Calculated properties

Compound  Symmetry  Case  Method  Remark  E$_{surf}$ [J/m2]
tetragonal ordered Hf$_{0.5}$Zr$_{0.5}$N(110)  P4/mmm, no. 123  9.0-Å-thick slab  optB88-vdW  doubtful: it includes the strain energy of another functional's geometry  1.80
Cu2GeSe3  Cc  (010) surface, 11.9 Å film  PET-MAD-S 1.6 (machine-learned potential)  -  0.40
monoclinic GaAlS$_3$(100)  C2/m, no. 12  15.1-Å-thick slab  RPBE  doubtful: it includes the strain energy of another functional's geometry  0.07
monoclinic Mg$_2$CdZnO$_4$(010)  Cm, no. 8  5.1-Å-thick slab  DFT-PBE  -  1.00
monoclinic In$_5$P$_2$AsSb$_2$(010)  Cm, no. 8  4.4-Å-thick slab  DFT-PBEsol  -  0.44
tetragonal CoNiAl$_2$(110)  P4/mmm, no. 123  6.0-Å-thick slab  DFT (r2SCAN)  -  2.07
tetragonal PdCu$_3$As$_2$(001)  P$\bar{4}$m2, no. 115  11.8-Å-thick slab  MACE-MPA-0 (machine-learned potential)  -  0.47
tetragonal In$_4$AlP$_2$As$_3$(100)  I$\bar{4}$m2, no. 119  6.3-Å-thick slab  DFT-PBEsol  -  0.69